Calculated properties

| Crystal | Symmetry | Functional | Distance between nearest scandium atoms [Å] | Minimum yttrium–scandium bond distance d_min [Å] | Minimum lanthanum–yttrium bond distance d_min [Å] |
|---|---|---|---|---|---|
| LaScY | P4/nmm, No. 129 | r2SCAN meta-GGA | 3.10 | 3.40 | 3.73 |